Calculated properties

WSeTe, two-dimensional crystal; PBEsol (remark: without LO-TO splitting); highest-frequency Γ mode without LO–TO splitting 283 cm-1
Al$_{5}$As$_{2}$Sb$_{3}$ (I$\bar{4}$m2), +1% isotropic strain within the (001) plane; SevenNet-l3i5 (machine-learned potential) (remark: without LO-TO splitting); highest-frequency Γ mode without LO–TO splitting 325 cm-1